Calculated properties

According to ωB97M-V/SMD//B3LYP-D4, the aqueous cleavage of the Si-O bond of Si(CH2CH2CF3)(OH)2-OSiH3 (a cluster model of a low-k film or a silane's monolayer) by F⁻ (3 extra explicit H2O, [etchant] = 1 M, associative pathway) (remark: this method missed its lab check) has a gas-phase electronic contribution to the activation free energy at 25 °C of -123.2 kJ/mol, a continuum solvation contribution to the Gibbs energy of activation at 25 °C of 101.2 kJ/mol, a zero-point component ΔE_ZPE of the Gibbs activation energy at 25 °C of 18.1 kJ/mol, a thermal enthalpy component of the free energy barrier at 25 °C of -7.1 kJ/mol and a −TΔ‡S (25 °C) of 75.1 kJ/mol.
At the r2SCAN ΔSCF level, an In atom (neighbours O at 2.10, 2.12, 2.12, 2.17 and 2.18 Å; nearest metal Ga at 3.26 Å; 2.5 Å from the defect) at interstitial H (charge +1; as a hydroxyl; nearest metals Ga at 2.4 Å, Ga at 2.5 Å, In at 2.5 Å, In at 2.6 Å and Zn at 3.3 Å) in amorphous InGaZnO4 (remark: not checked against measurements; a learned potential made the glass; without the cell's charged background, about 0.2 eV higher per unit of positive charge) shows an In 3d core-level shift (CLS) from the mean In binding energy in the pristine film of 0.15 eV.
According to ωB97M-V//ωB97X-D3(BJ), the dissociation of Mo(O)HCl⁻ into MoOCl⁻ and H in the gas phase (remark: not checked against measurements; a ground state's spin is unsure) has a ΔE_diss(0 K) of 3.20 eV.
According to LDA, TiO2 anatase (I41/amd film, (001) orientation, biaxial strain of -3%, a ≤ b along the ideal anatase axes) (remark: the same calculation in PBEsol on the r2SCAN+rVV10 structure missed its lab check; its symmetry isn't settled) has an ε∞,aa of 6.78, an ε∞ along b of 6.78 and an ε∞ (E ∥ c) of 6.08.
At the rev-vdW-DF2 level, Hf_Mo+V_S defect complex in free-standing 2H-MoS2 single layer (remark: not checked against measurements) shows a formation energy when neutral (from hcp Hf, bcc Mo and α-S) of 2.50 eV.
At the r2SCAN+rVV10 level, the reaction Al* + F* + SiBr4(g) → AlBr* + SiFBr3(g) at a top Al atom (originally bonded to 2 O and 2 F) on amorphous Al2O3 with 7.2 F per nm² (1.11 nm² cell) (remark: not checked against measurements; one patch of a glass that a learned potential made; the surface is metastable, as it has a lower form) shows a reaction energy of the ligand's uptake of -0.30 eV.
According to r2SCAN+rVV10 on r2SCAN geometries, Co dissolved interstitially in amorphous silicon nitride SiN:H with 20% H (defect charge 0, ensemble average over cells) (remark: not checked against measurements; the glass is a bond-switching model) has an activation barrier for moving 10 Å from the ground-state site of 2.29 eV.
At the PBE0-D3(BJ) level, gaseous RuCp(allyl)(CO) shows a shortest center-to-ligand Ru-C distance of 1.845 Å, a longest Ru–C distance from central atom to ligand of 2.246 Å, an IAO partial charge of the central Ru atom of 0.64 e and a Bader partial charge on the Ru centre of 0.70 e.
According to scalar-relativistic r2SCAN, the indium–thallium neutral-atom pair in isolation (pair energy minus the sum of the isolated-atom energies, lowest state found) (remark: not checked against measurements; lacks spin-orbit coupling, which matters here) has an interatomic potential at 1.2 Å of 144.4 eV, an interatomic potential at 1.3 Å of 93.88 eV, an interatomic potential at 1.4 Å of 60.82 eV, an interatomic potential at 1.5 Å of 39.44 eV, an interatomic potential at 1.6 Å of 25.51 eV and an interatomic potential at 1.8 Å of 10.32 eV.
According to r2SCAN, Si on the Ni site at the Σ3 (112)[1-10] symmetric tilt grain boundary of CsCl-type NiAl (solute coverage 1.24 atoms/nm²) (remark: not checked against measurements) has a lowest segregation energy relative to the same kind of site in bulk NiAl (negative if bound) of -0.60 eV.
At the ωB97M-V/SMD//B3LYP-D4 level, the fifth transition state in the aqueous cleavage of the Si-O bond of Si(OSiH3)2(OH)-OH (a cluster model of SiO2) by HF with H3O⁺ (3 further explicit waters, etchant at 1 mol/L, its parts already together, associative path; at this point: Si-O breaks) shows a Si-O Wiberg bond order (bond to the leaving group) of 0.19, an intrinsic atomic orbital (IAO) charge on the Si center of 1.97 e and an IAO atomic charge on the departing O atom of -0.74 e.
According to LDA, wurtzite Al0.75Sc0.25N with 8.33% Y on the cation sublattice ((0001) layer biaxially strained by -2%, one Al32Sc12Y4N48 quasirandom cell, no configurational averaging) (remark: the same calculation in r2SCAN+rVV10 missed its lab check) has an ion-clamped dielectric constant perpendicular to c of 5.44 and a high-frequency relative permittivity ε∞ along c of 5.63.
According to CCSD(T)//ωB97X-D3(BJ), the homogeneous gas reaction in which GaF3 and Si2H6 swap ligands to yield GaHF2 and SiH3SiH2F (remark: not checked against measurements) has a molar reaction enthalpy ΔrH at T = 298 K of -62.1 kJ/mol.
At the r2SCAN level, three-coordinated Si defect (2 × N, 1 × O neighbors) near the interface of Si(001) with Si2N2O (3.4 Å into the amorphous Si2N2O from interface 2, total charge 0, reaction: Si-F + H2O → Si-OH + HF) (remark: one path at one site in one model; not checked against measurements) shows an initial-state energy EIS referenced to the isolated neutral passivated dangling bond and H2O(g) of 0.30 eV and a transition state (TS) energy with the non-interacting neutral passivated defect and H2O gas molecule as the reference of 1.79 eV.
At the RPBE on rescaled rev-vdW-DF2 geometries level, a substitutional Si impurity at a lattice site 2.1 Å beneath the (110) surface of Mo (remark: the same calculation in rev-vdW-DF2 missed its lab check on pure metals) shows a ΔE_sub (Si from Si(s), Mo to Mo(s)) of -0.32 eV and an E_segr from a like site at 4.4 Å depth to this site (negative if exothermic) of 0.12 eV.
At the r2SCAN level, wurtzite ZnO with 33.3% Mg on the cation sublattice ((0001) layer under equibiaxial strain of +2%, one Zn32Mg16O48 special quasi-random cell, domain-wall-free polarity inversion through the h-BN-like layered structure) shows a Ps along c (ΔP/2) of 73.1 μC cm⁻².
According to ωB97M-V/SMD//B3LYP-D4 with no outer waters, [Mg(H3SiO4)(H2O)5]+ in aqueous media (octahedral, singlet, ligand bound by 1 O, protonated at O ×3; ligand, in any protonation state: silicate) has a highest occupied orbital eigenvalue εH of -10.547 eV, a LUMO energy level (E_LUMO, potentially a diffuse state) of 0.391 eV, a solvation free energy (continuum model) of -356.4 kJ/mol and a molecular dipole moment referenced to the center of mass of 14.71 D.
At the ωB97M-V//r2SCAN+rVV10 level, the reaction ZrCl3* + F* → Zr vacancy + ZrFCl3(g) at a top Zr atom (originally bonded to 6 F) on β-ZrF4(100) (1.54 nm² cell) (remark: not checked against measurements; a state may be metastable) shows an energy change on desorption of the etch product of 2.97 eV.
At the ωB97M-V//ωB97X-D3(BJ) level, gaseous Zr(OiPr)2 (name: diisopropoxozirconium) (remark: a ground state's spin is unsure; spin-contaminated) shows a ground-state multiplicity of 1.
According to scalar-relativistic LDA, the titanium–platinum neutral-atom pair in isolation (pair energy minus the sum of the isolated-atom energies, lowest state found) (remark: not checked against measurements) has an interatomic potential at 0.3 Å of 9596.2 eV, an interatomic potential at 0.35 Å of 6414.0 eV, an interatomic potential at 0.4 Å of 4386.7 eV, an interatomic potential at 0.45 Å of 3078.1 eV, an interatomic potential at 0.5 Å of 2220.1 eV and an interatomic potential at 0.6 Å of 1225.4 eV.
According to r2SCAN+rVV10, CF2 on the fully Si–OH terminated 4H-SiC(0001) surface (molecular adsorption, coverage 1.02 nm⁻²) (remark: an idealized termination; at best metastable, as a reacted form is lower in r2SCAN+rVV10) has an adsorbate net charge from Bader analysis of 0.00 e and an E_vac(after adsorption) − E_vac(before adsorption) of -0.10 eV.
According to r2SCAN-D4//ωB97X-D3(BJ), the reaction AlCl(OH)2(g) → AlCl(OH)(g) + OH(g) (remark: not checked against measurements) has a bond dissociation energy (BDE) at 0 K of 5.25 eV.
At the HSE06 on r2SCAN geometries level, an O atom (bonded to 4 Ga; 2.58 Å from the defect) at interstitial H (charge -1; as H on metal; nearest metals Ga at 1.5 Å, Ga at 1.9 Å, Ga at 2.9 Å, Ga at 3.2 Å and Ga at 3.3 Å) in amorphous Ga2O3 (remark: such values missed their lab check; a learned potential made the glass; usually not the lowest form at this charge) shows a NQCC C_Q for ¹⁷O of -2.38 MHz.
At the r2SCAN+rVV10 + transition-state theory with a kT/h prefactor level, an N(Si)2(Ga) dangling-bond defect near the interfaces of Si3N4 with the polar faces of GaN (1.4 Å into the amorphous Si3N4 from interface 1, the Ga face, (0001), of GaN against Si3N4, total charge 0, reaction: N• + H2 → N-H + H) (remark: one path at one site in one model; not checked against measurements) shows a log10(kf/s⁻¹) with zero-point energy correction at 125 °C of 6.9, a log10(kf/s⁻¹) with zero-point energy correction at 400 °C of 9.6, a log10 of the ZPE-corrected reverse rate constant in s⁻¹ at 125 °C of 8.5 and a log10 of the ZPE-corrected reverse rate constant in s⁻¹ at 400 °C of 10.5.
At the r2SCAN ΔSCF on r2SCAN+rVV10 geometries level, an In atom (bonded to 2 Si of the surface) of reacted InCl3 (split into In (on Si) and 3 × Cl (on Si)) on bare Si(100) slab with p(2×2) dimer buckling (surface coverage 0.85 nm⁻²) (remark: not checked against measurements; other products may be lower) shows an In 3d5/2 initial-state shift vs. In bound to 3 Cl in InCl3(g) of -0.67 eV.
According to r2SCAN + Boltzmann transport with a constant relaxation time, Zr5Ir3 (space group P63/mcm, No. 193) (cell and coordinates from the r²SCAN meta-GGA) (remark: this method missed its lab check on Hall coefficients for a constant mean free path; so anisotropic that a polycrystal's value can lie far from the mean) has an ordinary low-field Hall coefficient RH for B ∥ a at 295 K (negative for electrons) of 0.129 ×10⁻¹⁰ m³/C, a low-field ordinary Hall coefficient RH at 295 K for B ∥ c of -29.2 ×10⁻¹⁰ m³/C and a direction-averaged ordinary low-field Hall coefficient RH at 295 K (negative for electrons) of -9.65 ×10⁻¹⁰ m³/C.
At the r2SCAN+rVV10 + harmonic transition-state theory on rescaled rev-vdW-DF2 geometries and vibrations level, inward diffusion of H at the Ni/Si-terminated NiSi(010) surface (axes b < a < c, 1.7 H atoms/nm², from its most stable site on the surface to that up to 2.15 Å deep, no tunneling) (remark: not checked against measurements) shows a log₁₀ rate constant (s⁻¹) at 200 °C of -2.2, a log₁₀ rate constant (s⁻¹) at 300 °C of 0.4 and a log₁₀ rate constant (s⁻¹) at 400 °C of 2.3.
According to LAK with a full core hole on r2SCAN geometries, an O atom (neighbours Ga at 1.84 Å (which has 4 O), Ga at 1.88 Å (4 O), Zn at 1.98 Å (4 O); 3.63 Å from the defect) at an O vacancy (charge 0; the missing O was bonded to 2 Ga and 1 Zn; nearest metals Ga at 1.3 Å, Ga at 1.3 Å, Zn at 3.0 Å, Zn at 3.0 Å and Zn at 3.5 Å) in amorphous In-Ga-Zn oxide (In:Ga:Zn = 1:3:6) (remark: such values missed their lab check; a learned potential made the glass; includes a lasting rearrangement of the glass) has a ΔE_onset (O K-edge XAS, relative to the same atom without the defect) of -0.53 eV and a shift of the intensity-weighted mean energy of the O K-edge absorption vs. the same atom with the defect absent of -0.01 eV.
At the r2SCAN+rVV10 level, polar Pca2₁ orthorhombic HfO2 (-1% biaxial strain in the (001) plane of the film) shows a mean Born charge of hafnium of 5.21 e and a mean Born charge of oxygen of -2.60 e.
According to PBEsol, FeB-type ZrSi (r2SCAN-relaxed structure, b < c < a) has a Fermi velocity averaged over the Fermi surface of 4.82 ×10⁵ m/s.
According to transition-state theory on r2SCAN+rVV10, tricarbonyl(trimethylenemethane)ruthenium adsorbed on a full inhibitor layer of aniline (bound by aniline → C6H6N* + ½ H2; 2.0 per nm²), less one molecule per cell, on bare cobalt(0001) (surface cell area 1.47 nm², p = 10 Pa) (remark: not checked against measurements; with estimated vibrations) has a log10 of the equilibrium fractional coverage by the intact molecule at 250 °C, ignoring reactions of -7.4.
At the r2SCAN molecular dynamics level, the recoil ejection of NH from the surface of restructured amorphous Si3N4 with fluorine and NH (single 8.585 eV recoil event, entire NH fragment knocked perpendicularly away from the surface, initially held by 2 N–Si bonds with its N atom 0.68 Å lower than the highest atom, lateral cell area 1.16 nm², 0 K) (remark: a learned potential made the glass) shows a max. displacement in the slab as the NH group gets clear of 0.46 Å.